Q: What does PET-OMat-S (machine-learned potential) give for Ca2La2Ir (space group P4/mmm)?
A: The shear modulus (VRH average) is 18.77 GPa, the Hill-averaged Young's modulus is 48.75 GPa, the stiffness matrix element C11 is 88.55 GPa, the stiffness matrix element C12 is 26.76 GPa, the stiffness matrix element C13 is 21.00 GPa and the stiffness matrix element C33 is 57.61 GPa.